DFT results

At the r²SCAN shifted to the HSE06 gap level, monoclinic Li₂ZrF₆ (P2₁/c) shows a real part of the refractive index for E ∥ a at 589 nm of 1.51, a real part of the refractive index for E ∥ b at 589 nm of 1.52 and an index of refraction at 589 nm for light polarized perpendicular to the ab-plane of 1.54.
According to r2SCAN, orthorhombic NaB₁₂CP (Ima2) has a cell volume per atom of 8 A^3/atom.
According to r2SCAN, Ta3Ru4Ge (Pmmm) has a calculated Eg^SOC of 0.00 eV.
At the r2SCAN level, SrZn2 (P6/mmm) shows an abs. cross section per particle volume (small sphere in water, 400–700 nm) of 43 μm²/μm³ and an abs. cross section per particle volume (small sphere in water, 700–1350 nm) of 5.5 μm²/μm³.